crystal	system	method	remark	⁶⁷Zn quadrupolar coupling constant C_Q [MHz]	ηQ
amorphous Ga-Zn oxide (Ga:Zn = 1:5)	Zn atom (bonded to 4 O; 2.59 Å from the defect) at interstitial H (charge +1; as a hydroxyl; nearest metals Zn at 2.4 Å, Ga at 2.5 Å, Zn at 2.6 Å, Zn at 2.6 Å and Zn at 2.8 Å)	DFT (r2SCAN)	such values missed their lab check; a learned potential made the glass; includes a lasting rearrangement of the glass	-18.6	0.71
amorphous indium zinc oxide with an atomic In:Zn ratio of 1:2	Zn atom (bonded to 4 O; 3.22 Å from the defect) at an O vacancy (charge 0; the missing O was bonded to 3 Zn; nearest metals Zn at 1.5 Å, Zn at 1.7 Å, Zn at 1.7 Å, Zn at 2.9 Å and Zn at 3.2 Å)	DFT (r2SCAN)	such values missed their lab check; a learned potential made the glass	30.6	0.24
amorphous indium zinc oxide with an atomic In:Zn ratio of 1:5	Zn atom (neighbours O at 1.90, 1.91 and 2.00 Å; nearest metal Zn at 3.03 Å; 2.76 Å from the defect) at an O vacancy (charge +2; the missing O was bonded to 3 In and 1 Zn; nearest metals In at 2.3 Å, In at 2.4 Å, In at 2.7 Å, Zn at 2.8 Å and Zn at 3.2 Å)	LAK on r2SCAN geometries	such values missed their lab check; a learned potential made the glass	48.9	0.46
amorphous In-Zn oxide (In:Zn = 1:3)	Zn atom (bonded to 4 O; 3.65 Å from the defect) at interstitial H (charge -1; as H on metal; nearest metals In at 1.8 Å, Zn at 2.5 Å, Zn at 2.6 Å, Zn at 2.7 Å and Zn at 3.2 Å)	DFT (r2SCAN)	such values missed their lab check; a learned potential made the glass; usually not the lowest form at this charge	-16.4	0.72